Computed values

At the r2SCAN on HSE06 geometries level, the nitrogen-carbon pair (N_O–C_O) in baddeleyite (zirconium(IV) oxide) (charge +2, spin 1/2, on the O site with 3 Zr at a mean 2.09 Å and the O site with 3 Zr at a mean 2.09 Å, about C1 symmetry, nucleus: Zr with 6 O at 2.04 to 2.29 Å and 1 C at 2.41 Å, 2.41 Å from the atom with the most spin) (remark: hardly checked against measurements for such a metal; the orbital term is left out, and may be large; the isotropic part lacks core polarization; in a test radical the isotropic part was over 25% off the all-electron value) shows a ⁹¹Zr dipolar hyperfine term T (A∥ = a_iso + 2T) of -4.67 MHz.